Calculated properties

Q: What does r2SCAN meta-GGA give for GeSb$_3$ScSnTe$_8$ (#6)?
A: The average distance from the Sc site to its 6 nearest neighbors is 3.004 angstrom.

Q: What does DFT (PBE) give for BiCdPRu (#160)?
A: The E$_f$ is 0.04 eV/atom.